[r2SCAN] Ca2IrCu (space group Amm2): average net Bader charge per Ca atom = 1.32 e, average net Bader charge per Ir atom = -1.85 e, average net Bader charge per Cu atom = -0.80 e
[r2SCAN+rVV10] K2TlVTe4 (space group I-42m): average net Bader charge per K atom = 0.80 e, average net Bader charge per Tl atom = 0.40 e, average net Bader charge per V atom = 1.18 e, average net Bader charge per Te atom = -0.80 e